According to PBEsol + SOC, Hf2GaN (P63/mmc) has a TCR at 300 K of 0.38 % per K, a specific electrical resistance at 77 K of 3.9 μΩ-cm, a 8 nm wire resistivity at 300 K along the best of three axes of 37 μΩ-cm, a current-weighted average electron MFP ⟨ℓ⟩ at 300 K of 7.9 nm, a Drude lifetime τD at T = 300 K of 13 fs and an electronic heat conductivity λe at 300 K by the Wiedemann–Franz–Lorenz law of 30 W/(m·K).
At the r²SCAN level, C14 YMg2 (P63/mmc) shows a TCR at 300 K of 0.35 % per K, a specific electrical resistance at 77 K of 7.2 μΩ-cm, a 8 nm wire resistivity at 300 K along the best of three axes of 55 μΩ-cm, a current-weighted average electron MFP ⟨ℓ⟩ at 300 K of 4.4 nm, a Drude lifetime τD at T = 300 K of 11 fs and an electronic heat conductivity λe at 300 K by the Wiedemann–Franz–Lorenz law of 18 W/(m·K).
At the r²SCAN level, CaAu2 (Imma) shows a TCR at 300 K of 0.34 % per K, a specific electrical resistance at 77 K of 2.9 μΩ-cm, a 8 nm wire resistivity at 300 K along the best of three axes of 22 μΩ-cm, a current-weighted average electron MFP ⟨ℓ⟩ at 300 K of 13 nm, a Drude lifetime τD at T = 300 K of 13 fs and an electronic heat conductivity λe at 300 K by the Wiedemann–Franz–Lorenz law of 56 W/(m·K).
According to r²SCAN, RuN2 (Pnnm) has a TCR at 300 K of 0.47 % per K, a specific electrical resistance at 77 K of 2.6 μΩ-cm, a 8 nm wire resistivity at 300 K along the best of three axes of 34 μΩ-cm, a current-weighted average electron MFP ⟨ℓ⟩ at 300 K of 5.5 nm, a Drude lifetime τD at T = 300 K of 9.5 fs and an electronic heat conductivity λe at 300 K by the Wiedemann–Franz–Lorenz law of 23 W/(m·K).
At the r²SCAN level, ScGe3 (Cmcm) shows a TCR at 300 K of 0.36 % per K, a specific electrical resistance at 77 K of 3.3 μΩ-cm, a 8 nm wire resistivity at 300 K along the best of three axes of 29 μΩ-cm, a current-weighted average electron MFP ⟨ℓ⟩ at 300 K of 7.2 nm, a Drude lifetime τD at T = 300 K of 8.1 fs and an electronic heat conductivity λe at 300 K by the Wiedemann–Franz–Lorenz law of 35 W/(m·K).
At the r²SCAN level, Ti3TaN4 (Pm-3m) shows a TCR at 300 K of 0.39 % per K, a specific electrical resistance at 77 K of 3.0 μΩ-cm, a 8 nm wire resistivity at 300 K along the best of three axes of 28 μΩ-cm, a current-weighted average electron MFP ⟨ℓ⟩ at 300 K of 2.3 nm, a Drude lifetime τD at T = 300 K of 2.8 fs and an electronic heat conductivity λe at 300 K by the Wiedemann–Franz–Lorenz law of 31 W/(m·K).
According to r²SCAN, L10 TiGa (P4/mmm) has a TCR at 300 K of 0.38 % per K, a specific electrical resistance at 77 K of 1.8 μΩ-cm, a 8 nm wire resistivity at 300 K along the best of three axes of 18 μΩ-cm, a current-weighted average electron MFP ⟨ℓ⟩ at 300 K of 7.3 nm, a Drude lifetime τD at T = 300 K of 13 fs and an electronic heat conductivity λe at 300 K by the Wiedemann–Franz–Lorenz law of 49 W/(m·K).
According to PBEsol + SOC, HfNb15 (Pm-3m) has a TCR at 300 K of 0.35 % per K, a specific electrical resistance at 77 K of 5.3 μΩ-cm, a 8 nm wire resistivity at 300 K along the best of three axes of 37 μΩ-cm, a current-weighted average electron MFP ⟨ℓ⟩ at 300 K of 1.9 nm, a Drude lifetime τD at T = 300 K of 3.1 fs and an electronic heat conductivity λe at 300 K by the Wiedemann–Franz–Lorenz law of 25 W/(m·K).
At the r²SCAN level, Nb2CTeS (P3m1) shows a TCR at 300 K of 0.38 % per K, a specific electrical resistance at 77 K of 19 μΩ-cm, a 8 nm wire resistivity at 300 K along the best of three axes of 130 μΩ-cm, a current-weighted average electron MFP ⟨ℓ⟩ at 300 K of 4.1 nm, a Drude lifetime τD at T = 300 K of 9.6 fs and an electronic heat conductivity λe at 300 K by the Wiedemann–Franz–Lorenz law of 5.2 W/(m·K).
At the PBEsol + SOC level, Hf6NiGa2 (P-62m) shows a TCR at 300 K of 0.34 % per K, a specific electrical resistance at 77 K of 19 μΩ-cm, a 8 nm wire resistivity at 300 K along the best of three axes of 43 μΩ-cm, a current-weighted average electron MFP ⟨ℓ⟩ at 300 K of 1.7 nm, a Drude lifetime τD at T = 300 K of 4.0 fs and an electronic heat conductivity λe at 300 K by the Wiedemann–Franz–Lorenz law of 8.5 W/(m·K).
At the r²SCAN level, TiCuSi (Pnma) shows a TCR at 300 K of 0.39 % per K, a specific electrical resistance at 77 K of 4.7 μΩ-cm, a 8 nm wire resistivity at 300 K along the best of three axes of 42 μΩ-cm, a current-weighted average electron MFP ⟨ℓ⟩ at 300 K of 4.6 nm, a Drude lifetime τD at T = 300 K of 16 fs and an electronic heat conductivity λe at 300 K by the Wiedemann–Franz–Lorenz law of 17 W/(m·K).
According to PBEsol + SOC, SrAu2Al5 (Immm) has a TCR at 300 K of 0.37 % per K, a specific electrical resistance at 77 K of 2.9 μΩ-cm, a 8 nm wire resistivity at 300 K along the best of three axes of 31 μΩ-cm, a current-weighted average electron MFP ⟨ℓ⟩ at 300 K of 10 nm, a Drude lifetime τD at T = 300 K of 12 fs and an electronic heat conductivity λe at 300 K by the Wiedemann–Franz–Lorenz law of 38 W/(m·K).
According to r²SCAN, SrPdZn (Pnma) has a TCR at 300 K of 0.35 % per K, a specific electrical resistance at 77 K of 3.2 μΩ-cm, a 8 nm wire resistivity at 300 K along the best of three axes of 25 μΩ-cm, a current-weighted average electron MFP ⟨ℓ⟩ at 300 K of 12 nm, a Drude lifetime τD at T = 300 K of 17 fs and an electronic heat conductivity λe at 300 K by the Wiedemann–Franz–Lorenz law of 47 W/(m·K).
At the r²SCAN level, CaMgGa (P-62m) shows a TCR at 300 K of 0.36 % per K, a specific electrical resistance at 77 K of 4.6 μΩ-cm, a 8 nm wire resistivity at 300 K along the best of three axes of 21 μΩ-cm, a current-weighted average electron MFP ⟨ℓ⟩ at 300 K of 6.4 nm, a Drude lifetime τD at T = 300 K of 11 fs and an electronic heat conductivity λe at 300 K by the Wiedemann–Franz–Lorenz law of 27 W/(m·K).
At the r²SCAN level, Ba2Bi (I4/mmm) shows a TCR at 300 K of 0.34 % per K, a specific electrical resistance at 77 K of 30 μΩ-cm, a 8 nm wire resistivity at 300 K along the best of three axes of 140 μΩ-cm, a current-weighted average electron MFP ⟨ℓ⟩ at 300 K of 6.1 nm, a Drude lifetime τD at T = 300 K of 12 fs and an electronic heat conductivity λe at 300 K by the Wiedemann–Franz–Lorenz law of 5.9 W/(m·K).
At the PBEsol level, SrRh2As2 (P21/c) shows a TCR at 300 K of 0.35 % per K, a specific electrical resistance at 77 K of 12 μΩ-cm, a 8 nm wire resistivity at 300 K along the best of three axes of 58 μΩ-cm, a current-weighted average electron MFP ⟨ℓ⟩ at 300 K of 5.2 nm, a Drude lifetime τD at T = 300 K of 12 fs and an electronic heat conductivity λe at 300 K by the Wiedemann–Franz–Lorenz law of 11 W/(m·K).
According to r²SCAN, Pt2CuIn (P4/mmm) has a TCR at 300 K of 0.35 % per K, a specific electrical resistance at 77 K of 1.4 μΩ-cm, a 8 nm wire resistivity at 300 K along the best of three axes of 17 μΩ-cm, a current-weighted average electron MFP ⟨ℓ⟩ at 300 K of 22 nm, a Drude lifetime τD at T = 300 K of 25 fs and an electronic heat conductivity λe at 300 K by the Wiedemann–Franz–Lorenz law of 100 W/(m·K).
According to r²SCAN, MoP (molybdenum phosphide) (Pnma) has a TCR at 300 K of 0.39 % per K, a specific electrical resistance at 77 K of 4.7 μΩ-cm, a 8 nm wire resistivity at 300 K along the best of three axes of 44 μΩ-cm, a current-weighted average electron MFP ⟨ℓ⟩ at 300 K of 4.0 nm, a Drude lifetime τD at T = 300 K of 9.6 fs and an electronic heat conductivity λe at 300 K by the Wiedemann–Franz–Lorenz law of 17 W/(m·K).
At the r²SCAN level, Y2RuIrIn (Imm2) shows a TCR at 300 K of 0.35 % per K, a specific electrical resistance at 77 K of 8.1 μΩ-cm, a 8 nm wire resistivity at 300 K along the best of three axes of 61 μΩ-cm, a current-weighted average electron MFP ⟨ℓ⟩ at 300 K of 5.7 nm, a Drude lifetime τD at T = 300 K of 10 fs and an electronic heat conductivity λe at 300 K by the Wiedemann–Franz–Lorenz law of 17 W/(m·K).
At the r²SCAN level, YMgZn (P-62m) shows a TCR at 300 K of 0.35 % per K, a specific electrical resistance at 77 K of 8.4 μΩ-cm, a 8 nm wire resistivity at 300 K along the best of three axes of 31 μΩ-cm, a current-weighted average electron MFP ⟨ℓ⟩ at 300 K of 4.1 nm, a Drude lifetime τD at T = 300 K of 8.8 fs and an electronic heat conductivity λe at 300 K by the Wiedemann–Franz–Lorenz law of 16 W/(m·K).
According to r²SCAN, Ba2Sb (I4/mmm) has a TCR at 300 K of 0.34 % per K, a specific electrical resistance at 77 K of 26 μΩ-cm, a 8 nm wire resistivity at 300 K along the best of three axes of 120 μΩ-cm, a current-weighted average electron MFP ⟨ℓ⟩ at 300 K of 5.7 nm, a Drude lifetime τD at T = 300 K of 12 fs and an electronic heat conductivity λe at 300 K by the Wiedemann–Franz–Lorenz law of 6.6 W/(m·K).
At the PBEsol + SOC level, SrSn (Cmcm) shows a TCR at 300 K of 0.34 % per K, a specific electrical resistance at 77 K of 9.1 μΩ-cm, a current-weighted average electron MFP ⟨ℓ⟩ at 300 K of 8.2 nm, a Drude lifetime τD at T = 300 K of 15 fs, an electronic heat conductivity λe at 300 K by the Wiedemann–Franz–Lorenz law of 16 W/(m·K) and a ħω_p of 2.8 eV.
According to PBEsol + SOC, Heusler MgPd2Sb has a TCR at 300 K of 0.34 % per K, a specific electrical resistance at 77 K of 6.4 μΩ-cm, a 8 nm wire resistivity at 300 K along the best of three axes of 44 μΩ-cm, a current-weighted average electron MFP ⟨ℓ⟩ at 300 K of 4.8 nm, a Drude lifetime τD at T = 300 K of 5.5 fs and an electronic heat conductivity λe at 300 K by the Wiedemann–Franz–Lorenz law of 26 W/(m·K).
At the r²SCAN level, ScZrAl4 (F-43m) shows a TCR at 300 K of 0.39 % per K, a specific electrical resistance at 77 K of 1.7 μΩ-cm, a 8 nm wire resistivity at 300 K along the best of three axes of 50 μΩ-cm, a current-weighted average electron MFP ⟨ℓ⟩ at 300 K of 16 nm, a Drude lifetime τD at T = 300 K of 37 fs and an electronic heat conductivity λe at 300 K by the Wiedemann–Franz–Lorenz law of 44 W/(m·K).